Computed values

PBEsol0 gives Mg$_{2}$Zn$_{2}$Se$_{3}$Te (space group #156) (on the lattice of Cd2Zn2Se3Te) a calculated minimum direct energy gap of 2.147 eV.

HSE predicts that In$_{4}$SiO$_{8}$ (space group #12) has a calculated minimum direct energy gap of 2.970 eV.